* Be-doped polar orthorhombic Hf0.5Zr0.5O2 (Pca2₁) with Be on 3.12% of cation sites and charge-compensating vacancies on 1.56% of O sites, Zr16Hf15BeO63 SQS (one configuration), (111) film strained biaxially by 0%, collective polarization reversal, o-t-o path: LDA (remark: not checked against measurements; the tetragonal structure is distorted) switching barrier 38.7 meV per formula unit, energy of the reversed state relative to the start, with the dopants left in place 15.9 meV per formula unit, spontaneous polarization (half the charge switched along c) 49.1 μC/cm²
* Sc-doped polar orthorhombic HfO2 (Pca2₁) with Sc on 6.25% of cation sites and charge-compensating vacancies on 1.56% of O sites, (111) thin film, 0% epitaxial strain, one Hf30Sc2O63 SQS supercell, lowest unconstrained path found for ferroelectric switching of 32 f.u.: LDA (remark: not checked against measurements) switching barrier 42.8 meV per formula unit
* polar orthorhombic (Pca21) Hf0.5Zr0.5O2 with Ti on 12.5% of the cation sites, (001) film with εxx = εyy = -2% in the film plane, one Hf14Zr14Ti4O64 SQS supercell, homogeneous reversal, former spacer layers carrying the polarization afterwards and former polar layers acting as spacers: LDA (remark: not checked against measurements) switching barrier 64.6 meV per formula unit, energy of the reversed state relative to the start, with the dopants left in place 0.8 meV per formula unit, spontaneous polarization (half the charge switched along c) 65.0 μC/cm²
* wurtzite AlN with Zr on 6.25% of the cation sites and compensating vacancies on 2.08% of the cation sites, (0001) film at 0% biaxial strain, one quasi-random Al44Zr3N48 cell, uniform polarization reversal through the layered hexagonal structure: HSE06 on r2SCAN+rVV10 geometries (remark: not checked against measurements) switching barrier 324.9 meV per formula unit
* Be and Hf co-doped wurtzite GaN (16.7% and 16.7% of cation sites, respectively), stress-free, single Ga32Be8Hf8N48 special quasirandom structure, lowest-barrier path found without constraints for polarization reversal in 48 formula units: PBEsol (remark: not checked against measurements) switching barrier 70.4 meV per formula unit
* Sr and Zr co-doped wurtzite AlN (25% and 25% of cation sites, respectively), stress-free, single Al24Sr12Zr12N48 special quasirandom structure, lowest-barrier path found without constraints for polarization reversal in 48 formula units: LDA (remark: not checked against measurements; the path passes a structure below both polar states) switching barrier 15.1 meV per formula unit
* wurtzite AlN with Zn on 16.7% of the cation sites and Ti on 16.7% of the cation sites, (0001) film at -1% biaxial strain, one quasi-random Al32Zn8Ti8N48 cell, lowest unconstrained path found for polarization reversal in 48 formula units: PBEsol (remark: not checked against measurements) switching barrier 83.2 meV per formula unit
* Al0.75Sc0.25N:P (wurtzite, 2.08% of anion sites substituted), fully relaxed, one Al36Sc12PN47 SQS, uniform switching through the layered hexagonal (P6_3/mmc) structure: r2SCAN+rVV10 (remark: not checked against measurements) switching barrier 153.5 meV per formula unit, energy of the reversed state relative to the start, with the dopants left in place 14.2 meV per formula unit, spontaneous polarization (half the charge switched along c) 113.3 μC/cm²
* cation-deficient wurtzite Al0.75Sc0.25N with 2.08% of cation sites vacant to compensate O on 6.25% of anion sites, uniform switching path through layered-hexagonal, (0001) film, ε_biax = -3%, one quasirandom Al35Sc12N45O3 cell: r2SCAN+rVV10 (remark: not checked against measurements) switching barrier 508.6 meV per formula unit, energy of the reversed state relative to the start, with the dopants left in place 11.2 meV per formula unit
* polar orthorhombic (Pca21) Hf0.5Zr0.5O2 with Zn on 3.12% of the cation sites and W on 3.12% of the cation sites, σ = 0, Hf15Zr15ZnWO64 SQS (one configuration), homogeneous P reversal through Pbcm, O anions traversing the metal planes: LDA (remark: not checked against measurements) switching barrier 143.6 meV per formula unit, energy of the reversed state relative to the start, with the dopants left in place 0.0 meV per formula unit, spontaneous polarization (half the charge switched along c) 67.9 μC/cm²
* wurtzite ZnS with Cd on 16.7% of the cation sites, stress-free, one quasi-random Zn40Cd8S48 cell, lowest unconstrained path found for polarization reversal in 48 formula units: r2SCAN+rVV10 (remark: not checked against measurements) switching barrier 83.2 meV per formula unit
* polar orthorhombic (Pca21) Hf0.5Zr0.5O2 with Sr on 6.25% of the cation sites and W on 6.25% of the cation sites, zero stress, single Hf14Zr14Sr2W2O64 SQS, homogeneous polarization switching via the tetragonal phase: PBEsol (remark: not checked against measurements) switching barrier 24.8 meV per formula unit, energy of the reversed state relative to the start, with the dopants left in place -11.9 meV per formula unit, spontaneous polarization (half the charge switched along c) 51.5 μC/cm²